Simulation summary

amorphous In-Ga-Zn oxide (In:Ga:Zn = 1:1:2), Zn atom (bonded to 4 O; 3.89 Å from the defect) at interstitial H (charge -1; as a hydroxyl; nearest metals Zn at 2.4 Å, In at 2.6 Å, In at 2.7 Å, Ga at 2.9 Å and Zn at 2.9 Å); r²SCAN (remark: such values missed their lab check; a learned potential made the glass; it may ionize in a larger cell; metals trap two of the electrons, and in HSE06 such forms are almost never as stable as charge +1; includes a lasting rearrangement of the glass); electric quadrupole interaction constant C_Q(⁶⁷Zn): -28.4 MHz; electric-field-gradient (EFG) asymmetry η: 0.58